DFT results

We ran transition-state theory on r2SCAN+rVV10 on MoF6 adsorbed on a full inhibitor layer of pyridine (bound by pyridine → C5H4N* + ½ H2; 4.6 per nm²), less one molecule per cell, on Mo (110), bare (1.54 nm² cell, gas at 10 Pa) (remark: not checked against measurements; the inhibitors move aside, over an unknown barrier; with estimated vibrations) and found that its base-10 logarithm of the equilibrium fractional coverage of the intact adsorbate at 400 °C, without reactions is 0.0. When the reaction SiC4H11* → C4H9* + SiH* + H* at a full inhibitor layer of butylsilane (bound by SiH3(nBu) → SiC4H11* + ½ H2; 6.1 per nm²) on Cu (111), bare (1.48 nm² cell) is calculated with transition-state theory on r2SCAN+rVV10 (remark: this method missed its lab check on layers' densities and losses; a higher saddle may lie on the way; a surface atom is also pulled from its site; other bonds change too; the products may lie far above their lowest places; with estimated vibrations), the log10 of the reverse rate constant in s⁻¹ at 250 °C is 5.7. We ran transition-state theory on r2SCAN+rVV10 on bis(ethylcyclopentadienyl)ruthenium adsorbed on a full inhibitor layer of aniline (bound by aniline → C6H6N* + ½ H2; 3.3 per nm²), less one molecule per cell, on bare Ru(10-10) (0.92 nm² cell) (remark: not checked against measurements; crowded by its periodic images; r2SCAN+rVV10's magnetism here may be an artefact; with estimated vibrations) and found that its Ea(molecular desorption, 250 °C) in the Arrhenius rate law is 1.26 eV, its log10(A_des / s⁻¹) for molecular desorption at 250 °C is 18.2, its log10[k_des,mol (s⁻¹)] at 150 °C is 3.2, its log10[k_des,mol (s⁻¹)] at 250 °C is 6.1 and its log10[k_des,mol (s⁻¹)] at 350 °C is 8.0. When the reaction [C4H9S]* + HfCp(OMe)3 → OMe* + [C4H9S]Hf(C5H5)(OMe)2 (HfCp(OMe)3 = (cyclopentadienyl)trimethoxohafnium) at a full inhibitor layer of butanethiol (bound by BuSH → C4H9S* + ½ H2; 6.1 per nm²), less one molecule per cell, on W (110), bare (1.48 nm² cell, gas at 10 Pa) is calculated with transition-state theory on optB88-vdW//r2SCAN+rVV10 (remark: not checked against measurements; from a constrained structure, not a true saddle; the final products' energy is unknown; the reference layer relaxed to a lower form; with estimated vibrations), the log₁₀ of the net reaction rate per surface site (s⁻¹) at 150 °C, side reactions ignored is -41.5, the log₁₀ of the net reaction rate per surface site (s⁻¹) at 250 °C, side reactions ignored is -35.0 and the log₁₀ of the net reaction rate per surface site (s⁻¹) at 350 °C, side reactions ignored is -30.6. We ran HSE06-D3(BJ)//r2SCAN+rVV10 on the reaction N-H* + RuCp2 → N-Ru(C5H5)* + CpH (RuCp2 = bis(cyclopentadienyl)ruthenium) on amorphous Si3N4 with 4.3 F and 4.3 NH per nm² (1.16 nm² cell) (remark: r2SCAN+rVV10 missed its lab check on barriers; a higher saddle may lie on the way; its edge-sharing tetrahedra may be unusually reactive; one patch of a glass that a learned potential made; the slab has a lower form) and found that its ETS − EIS, with the adsorbed state as initial state (IS) is 2.67 eV and its ΔETS (vs. separated reactants) is 1.90 eV. We ran r2SCAN+rVV10 on the reaction Si-H* + MoCl5 → Si-Cl* + MoHCl4 at a full inhibitor layer of (dimethylamino)trimethylsilane (bound by SiMe3(NMe2) + H* → SiC3H9* + C2H7N; 3.4 per nm²), less one molecule per cell, on Si(100)-(2×1), with one OH and one H on each dimer, and every OH on the same side of the row (1.18 nm² cell) (remark: an unconfirmed saddle) and found that its interatomic distance between the reacting silicon and chlorine atoms at the transition state is 3.50 Å, its interatomic distance between the reacting molybdenum and hydrogen atoms at the transition state is 2.12 Å, its interatomic distance between the reacting silicon and hydrogen atoms at the transition state is 1.53 Å and its interatomic distance between the reacting molybdenum and chlorine atoms at the transition state is 2.29 Å. When HfCl4 adsorbed on a full inhibitor layer of butanal (bound by butanal → C4H7O* + ½ H2; 5.4 per nm²), less one molecule per cell, on Pt (111), bare (1.67 nm² cell) is calculated with transition-state theory on rev-vdW-DF2//r2SCAN+rVV10 (remark: not checked against measurements; the reference layer relaxed to a lower form; with estimated vibrations), the Ea(molecular desorption, 250 °C) in the Arrhenius rate law is 0.75 eV, the log10[k_des,mol (s⁻¹)] at 150 °C is 8.2, the log10[k_des,mol (s⁻¹)] at 250 °C is 9.9 and the log10[k_des,mol (s⁻¹)] at 350 °C is 11.1. When GaCl3 adsorbed on a full inhibitor layer of aniline (bound by aniline → C6H6N* + ½ H2; 4.5 per nm²) on bare TiN(100) (1.78 nm² cell) is calculated with optB88-vdW//r2SCAN+rVV10 (remark: not checked against measurements; its electronic state is in doubt), the ΔE_ads for the molecularly adsorbed state (negative = stable) is -0.94 eV.